At the HSE06 ΔSCF level, a Si atom (bonded to 1 O at 1.74 Å, 1 Si at 2.33 Å and 1 Ge at 2.44 Å; 3.1 Å from the defect's centre; 0.8 Å into the amorphous SiO2 from the interface) at an O vacancy with added F (charge -1; 3.8 Å into the amorphous SiO2 from the interface) in a stack of SiO2/Si0.75Ge0.25(001) stack with the Si0.75Ge0.25 coherently strained to silicon (remark: atoms' shifts narrowly missed their lab check; one small model of the interface; the alloy is an ordered stand-in; the frozen core made Si's shifts 12% too large in test molecules; includes this model's interface dipole) shows a Si 2p XPS chemical shift relative to the average binding energy inside defect-free Si0.75Ge0.25 of -0.66 eV.

At the rev-vdW-DF2 level, the band of the symmetric N-C stretch of CH3 bonded to N (mixed with the rock of CH3 bonded to N; 2 modes per cell) at the reacting site before the step O-H* + O-Hf(C5H5)(NMe2)2* → (O)2Hf(C5H5)(NMe2)* + HNMe2 (earlier: HfCp(NMe2)3 binds at O-H and loses NMe2 as HNMe2) on amorphous SiO2 surface carrying 4.1 × 10¹⁴ OH/cm² (lateral cell size 1.5 nm²) (remark: one small patch, and a learned potential made the glass) shows a ⟨d⟩ of the stretching bonds of 1.466 Å.

According to r²SCAN+rVV10 with PBEsol's Born charges and ε∞, perovskite-phase SrTiO3 with Ba occupying 4 of the Sr sites in 8 formula units (one quasi-random cell, (001) film clamped to the lattice of SrVO3, space group P42mc, pseudocubic axes a ≤ b, single domain at 0 K and fixed strain) (remark: this method missed its lab check; for one orientation of the dopants; the cell is polar, so this may be a frozen ferroelectric's response; omits the quantum motion that keeps real SrTiO3 non-polar) has an out-of-plane differential permittivity averaged over fields from −1 to +1 MV/cm of 20.8, a field-induced polarization perpendicular to the film at 1 MV/cm, for the stiffer field polarity of 1.72 μC/cm² and an electrostatic energy density stored at 1 MV/cm in the dielectrically stiffer direction along the film normal of 0.85 J/cm³.

At the rev-vdW-DF2 level, HCN* → CN* + H* on Ru(0001) (remark: not checked against measurements) shows an energy change of the surface reaction, each species adsorbed on its own of -0.10 eV.

According to rev-vdW-DF2//r²SCAN+rVV10, the reaction Hf* + 4 Cl* + 2 CH3SH(g) → Hf vacancy + HfCl2(SCH3)2(g) + 2 HCl(g) at a top Hf atom (originally bonded to 4 O and 3 Cl) on Cl-terminated m-HfO2(-111) (9.2 Cl nm⁻²) (lateral cell area of 1.31 nm²) (remark: r2SCAN+rVV10 missed its lab check on which materials etch; includes the strain of a crowded layer; may include a rearrangement of the surface) has an overall energy of reaction per atom etched of 2.10 eV.

According to LAK + Landauer transport, asymmetric coincidence-site-lattice GB in bcc Mo, Σ = 75, 52.2°, (3 -4 0)/(2 -11 10), with O interstitial (site ranked 88 of 142 by stability with a machine-learned interatomic potential (1 = most stable), 0.67 solute atoms/nm²) (remark: the same calculation in r2SCAN missed its lab check on pure metals' clean boundaries) has a solute contribution to the specific grain boundary resistance of 0.043 fΩ m², an ASR (area-specific resistance) of 1.04 fΩ m², a mean electron reflectivity seen from the (3 -4 0) grain of 54.6 %, a mean electron reflectivity seen from the (2 -11 10) grain of 53.9 % and a Landauer conductance per unit cross-sectional area of 0.5203 ×10¹⁵ S/m².

At the HSE06 hybrid DFT level, the C_Al–N_O pair in alpha-Al2O3 (charge +1, spin 1/2, about C1 symmetry, nucleus: O with 1 C at 1.31 Å and 2 Al at 2.02 to 2.21 Å, 2.3 Å from the atom with the most spin) (remark: this charge is never the stable one) shows an atomic p spin population ρp (PAW sphere) of 0.032 electrons.

According to DFT (PBEsol), adsorbed atomic Cl on the (111) surface of Ag in Fm-3m (unreconstructed, with the A step (close-packed, with a square microfacet), on the vicinal (557) surface with terraces 14.1 Å wide, one Cl per 8.6 Å of step, with Cl in the terrace's middle, bonded to 1 Ag of the terrace) has a vertical distance above the unrelaxed terrace plane of 2.32 Å and a d_min(Cl-Ag) of 2.37 Å.

At the r2SCAN meta-GGA level, the C_Si–P_Si pair in beta-N4Si3 (charge -1, C1 symmetry, local vibrational mode: the 3rd highest of 5, in a phonon gap) (remark: its lab check passed, but had no case like this) shows a wave number within the harmonic approximation of 818 1/cm.

According to optB88-vdW//r²SCAN+rVV10, the reaction Hf(NMe2)4 → Hf(NMe2)3* + NMe2* (Hf(NMe2)4 = tetrakis(dimethylamido)hafnium) on bare TiN(100) (1.16 nm² cell) (remark: r2SCAN+rVV10 missed its lab check on barriers; crowded by its periodic images) has an Ea from the adsorbed state of 1.24 eV and a transition-state energy relative to the separated reactants of -1.57 eV.

At the B3LYP-D4/C-PCM with no outer waters level, aqueous [Fe(C3H4N2)(OH)(H2O)4]²⁺ (octahedral, sextet, ligand bound by 1 ring N, protonated at ring N; ligand, in any protonation state: pyrazole) shows an O–H bond length for the most positively charged H of 0.973 Å, a zero-point vibrational energy (ZPVE) of 483.7 kJ mol⁻¹ and a ligancy of Fe of 6.

At the RPBE level, Sc-for-Al substitution at the CSL interface of Al3Sc(111) and WC-type TaN(0001) (N-terminated) (one antisite atom per 0.87 nm², 1:4 coincidence of surface cells, 0° rotation, TaN strained by -1.6% and -1.6%) (remark: the same calculation in r2SCAN missed its lab check; an idealized interface, with no sites tried inside the TaN; the conductor would break within itself first; the fracture surfaces are metastable) shows a Rice–Wang ΔW per antisite atom segregated to the Al3Sc fracture surface (negative if embrittling) of 1.16 eV.

According to PBE0-D3(BJ), the gas-phase reaction CH3F → CH2F + H (remark: not checked against measurements) has a 298 K enthalpy of reaction of 405.8 kJ mol⁻¹ and a ΔrS(298 K, 1 bar) of 122 J/(mol K).

According to r2SCAN meta-GGA, interstitial H in amorphous In-Zn oxide (In:Zn = 2:1) (charge +1, as a hydroxyl whose O is bonded to In at 2.16 Å, In at 2.17 Å, In at 2.33 Å, with the next O 1.83 Å from H) (remark: a learned potential made the glass; this method's wavenumbers just missed their lab check) has an O-H stretching frequency in the harmonic approximation of 3256 1/cm, an O-H bond length of 0.990 Å and a Bader charge of the hydrogen atom of 0.62 e.

According to r²SCAN-D4/SMD//B3LYP-D4, the Si(NH2)3-NHSiH3 + NH4⁺/HF2⁻ reaction in water (Si–N cleavage, silicon nitride cluster model) (reactants plus 3 explicit H2O, preformed etchant complex conc. 1 M, associative mechanism) (remark: this method missed its lab check) has a relative free energy of the product complex (PC) at 25 °C, with the sum of the isolated reactants set to zero of -63.7 kJ mol⁻¹.

According to PBEsol + Boltzmann transport with a constant mean free path, Nb7P4 in C2/m (r2SCAN structure, axes b < c < a) (remark: the same calculation in r2SCAN missed its lab check) has an orientationally averaged weak-field ordinary Hall coefficient at 295 K of -2.95 ×10⁻¹⁰ m³/C.

According to DFT (PBEsol), diffusion of the Si vacancy along the coincidence interface of C54 TiSi2(001) with Si-terminated 3C-SiC(111) (matched at 3:7 surface cells, rotated by 10.7°, SiC strained by 1.6% and 1%, with a the shortest axis and c the longest) (remark: the same calculation in r2SCAN missed its lab check; an idealized interface; may depend on the cell's width) has a migration activation energy Ea,m parallel to [110] of 1.21 eV, an Ea for in-plane migration perpendicular to [110] of 1.21 eV, a lowest activation energy for migration along the boundary minus that in the bulk of 0.72 eV and a migration barrier in the easiest direction minus the bulk's, plus the segregation energy of -1.13 eV.

At the B2GP-PLYP-D3(BJ)//ωB97X-D3(BJ) level, gaseous HfF2(NH3) (name: amminedifluorohafnium) (remark: not checked against measurements) shows a vertical electron detachment energy of the weakly bound anionic fragment complex of 1.33 eV.

At the r²SCAN+rVV10 level, perovskite-phase SrTiO3 with Hf occupying 1 of the Ti sites in 4 formula units (epitaxial (001) film, +1% in-plane biaxial strain, P1 symmetry, axes apc ≤ bpc) (remark: this method missed its lab check; for one orientation of the dopants; the cell is polar, so this may be a frozen ferroelectric's response; r2SCAN+rVV10 missed a lab check of how strain shifts anatase's soft mode; omits the quantum motion that keeps real SrTiO3 non-polar) shows a frequency of the soft mode polarized along a of 159 1/cm, a frequency of the soft mode polarized along b of 39 1/cm, a frequency of the soft mode polarized along c of 202 1/cm, a fractional soft-mode contribution to ε_ion along a of 0.16, a soft-mode fraction of the ionic dielectric tensor component ε_ion,bb of 0.16 and a fraction of the c-axis ionic permittivity due to the soft mode of 0.33.

According to B3LYP-D4/C-PCM, Ge-H scission by F⁻(aq) (SiGe model cluster: Ge(SiH3)F2-H) (with 3 extra explicit water molecules and 1 M etchant, via an associative route) (remark: this method missed its lab check; ωB97M-V's barriers for Ge and SiGe are far above those from measured etch rates) has a Gibbs free energy rise ΔG (25 °C, between the two barrier-defining points of ωB97M-V) of 148.3 kJ mol⁻¹.

At the RPBE//rev-vdW-DF2 level, CCHCHCCHC adsorbed on the Rh(111) surface precovered with 6.0 × 10^14 O atoms/cm² (simulation cell of 1.01 nm² in the surface plane) (remark: the same calculation in rev-vdW-DF2 missed its lab check on clean surfaces) shows a formation energy ΔEf with respect to gaseous CH4 and H2 of 9.37 eV and an adsorption energy difference from the bare surface (positive if weaker) of 1.04 eV.

At the RPBE level, the Mo_Co–v_Co pair in hcp Co in P63/mmc (lowest-energy structure on the migration pathway) (remark: a rival form or path lies close; this method missed its lab check) shows a relaxation volume of 0.2 Å3.

At the RPBE + a wind-force scattering model level, the jump of one host Mo atom into a neighboring Mo vacancy in Mo3Al in Pm-3n (3.03 Å jump with fractional vector -0.25, 0.5, -0.25) (remark: the same calculation in r2SCAN missed its lab check; its sign is often wrong in transition metals) shows a K (= Z*w·ρ, j ∥ jump direction, negative along the electron flow) of -199 micro-ohm cm.

According to rev-vdW-DF2, SiH2Cl2 on Cu(111) (remark: this method missed its lab check) has an adsorption energy, with more negative values meaning stronger binding of -0.45 eV and an energy of formation from HCl(g), SiH4(g) and H2(g) of -2.04 eV.